First-principles data

[r2SCAN] tetragonal LaOs2Si2 [I4/mmm, No. 139] (remark: not checked against measurements): share of the projected density of states at the Fermi level (La s orbitals) = 2 %, share of the projected density of states at the Fermi level (La p orbitals) = 1 %, share of the projected density of states at the Fermi level (La d orbitals) = 22 %, share of the projected density of states at the Fermi level (La f orbitals) = 3 %, share of the projected density of states at the Fermi level (Os s orbitals) = 2 %, share of the projected density of states at the Fermi level (Os p orbitals) = 3 %
[HSE06] P21/c monoclinic phase of ZrO2 with Bi dopants at 18.8% of cation sites and charge-neutralizing O vacancies at 4.69% of sites, fully relaxed, single Zr26Bi6O61 SQS: mean static permittivity (at fixed strain) = 22.0, lowest principal static permittivity (at fixed strain) = 19.4, middle principal static permittivity (at fixed strain) = 23.1, highest principal static permittivity (at fixed strain) = 23.4
[scalar-relativistic PBE0] free pair of neutral silicon and thallium atoms, lowest state found, E(AB) − E(A) − E(B) (remark: not checked against measurements; lacks spin-orbit coupling, which matters here): interaction energy (1.6 Å apart) = 9.972 eV, interaction energy (1.8 Å apart) = 3.395 eV, interaction energy (2 Å apart) = 0.360 eV, interaction energy (2.2 Å apart) = -1.317 eV, interaction energy (2.4 Å apart) = -2.027 eV
[B2GP-PLYP-D3(BJ)//ωB97X-D3(BJ)] dissociative electron capture by gaseous InF2I to give InFI⁻ and atomic fluorine (remark: not checked against measurements): thermochemical threshold energy at 0 K = 1.10 eV
[rev-vdW-DF2] reaction dmap* → CH3N(CH3)CH2C(CH3)O* + H* on Ni/Si-terminated NiSi(111) precovered with 10.4 O per nm², 1.16 nm² cell, dmap: 1-dimethylamino-2-propoxide (remark: this method missed its lab check on clean surfaces' barriers; the surface itself rearranges; the layer rearranges into a lower form than its reference; the layer has a lower arrangement that the search missed; the search may have missed a lower arrangement of the layer; may include a further rebuilding of the surface): reverse activation barrier from the separately adsorbed products = 1.81 eV
[CCSD(T)//ωB97X-D3(BJ)] the gas-phase dissociative electron attachment e⁻ + P(vinyl)2 → P(vinyl)⁻ (rearranged) + C2H3 (remark: not checked against measurements): thermochemical threshold energy at 0 K = 2.40 eV
[r2SCAN+rVV10//rev-vdW-DF2] an adlayer of CH3O on Ni-terminated δ-Ni2Si(100) (axes b < a < c), 1.05 nm² cell (remark: not checked against measurements; the surface itself rearranges; at best metastable in rev-vdW-DF2): mean formation energy per adsorbate (11.5 per nm², against CH4(g), H2O(g) and H2(g)) = 1.13 eV
[HSE06 on r2SCAN geometries] amorphous InGaZnO4 (cooled at 270 K/ps), Zn atom (bonded to 4 O at 1.92 to 2.03 Å), defect-free, quenched sample 3 (remark: such values missed their lab check; a learned potential made the glass): quadrupole coupling C_Q of ⁶⁷Zn = 20.9 MHz
[PBEsol] a single Mo adatom on one layer of pseudomorphic Ru on Rh(111) (remark: the added element's arrangement is assumed): distance to the nearest Ru atom (at the easiest hop's saddle) = 2.24 Å, height above the clean surface's outermost atom (at the easiest hop's saddle) = 1.70 Å, Bader charge (at the easiest hop's saddle) = 0.50 e, magnitude of its Hirshfeld spin moment (at the easiest hop's saddle) = 0.00 μB
[ωB97M-V//ωB97X-D3(BJ)] gas-phase dissociative electron attachment e⁻ + WF5(NHMe) → WF4(NHMe)⁻ + F (remark: not checked against measurements): thermochemical threshold energy at 0 K = 2.79 eV
[r2SCAN] AlN (wurtzite), Lu content 33.3% of cation sites, fully relaxed, single Al32Lu16N48 SQS (remark: not checked against measurements): lattice constant a = 3.316 Å, lattice constant c = 5.126 Å
[r2SCAN-D4//PBE0-D3(BJ)] gas-phase reaction GaH2(NCO) → GaH + HNCO (remark: not checked against measurements): reaction enthalpy at 298 K = 162.5 kJ/mol
[HSE06 on r2SCAN+rVV10 geometries] ZB AlN containing 4.17% zinc and 2.08% tantalum (cation basis), fully relaxed, single Al45Zn2TaN48 SQS (remark: not checked against measurements): highest filled level relative to the wurtzite phase's (aligned at the anions) = 0.75 eV, lowest empty level relative to the wurtzite phase's (aligned at the anions) = -0.46 eV
[r2SCAN with HSE06 band edges] GeSi3 [P-4m2], Gd on Si's site, an ordered alloy, on the 2g site with 2 Si + 2 Ge neighbours at a mean 2.38 Å (remark: unreliable, as a larger cell changes the relaxation energy greatly; this method missed its lab check on levels): relaxation energy (hole capture at charge -1) = 0.11 eV, mean phonon energy (hole capture at charge -1) = 28 meV
[HSE06] V_N near the interfaces of Si3N4 on polar-terminated Al0.25Ga0.75N, 0.8 Å deep in Al0.25Ga0.75N from interface 2, the N-polar (000-1) face of Al0.25Ga0.75N in contact with Si3N4, coordinated by 3 Ga and 1 Si (remark: one site in one model): net spin moment (charge state 0) = 1 μB, shortest distance across the vacancy, Si-Ga (charge state 0) = 2.62 Å, largest Hirshfeld spin of one atom, on Ga (charge state 0) = 0.20 μB
[r2SCAN+rVV10] otherwise Cl-passivated Si(001)-(2 × 1) surface, reaction AlCl3(g) → AlCl2* + Cl* (dissociative adsorption) at the two atoms of one dimer (bare Si and bare Si), A_cell = 2.36 nm² (remark: its k-points omit Γ, so the gap may be too wide): highest occupied level of the slab (before the step, relative to vacuum) = -6.06 eV, lowest unoccupied level of the slab (before the step, relative to vacuum) = -4.90 eV